First-principles data

| compound | case | theory | remark | log10 of the uptake rate on H-terminated SiGe over that on SiO2 (150 °C) | log10 of the uptake rate on H-terminated SiGe over that on SiO2 (250 °C) | log10 of the uptake rate on H-terminated SiGe over that on SiO2 (350 °C) |
|---|---|---|---|---|---|---|
| Si0.5Ge0.5(100)-(2×1), with one H on each dimer atom versus amorphous SiO2 with 4.1 OH per nm² | initial uptake of Mo(CO)6 with no inhibitor, precursor supplied at 10 Pa | transition-state theory on r²SCAN+rVV10 (no better than guessing on published processes) | this method missed its lab check on sticking probabilities; first steps on ideal surfaces, not a film's selectivity; one patch of a glass that a learned potential made; the slab has a lower form; this approach missed its lab check on selectivity | -5.5 | -4.2 | -3.3 |